First-principles data

When MoWCo8Pt2 (Pmn21) (2 + 2 superlattice) is calculated with r²SCAN (remark: doubtful), the average distance from W to its 16 nearest neighbors is 2.781 Å.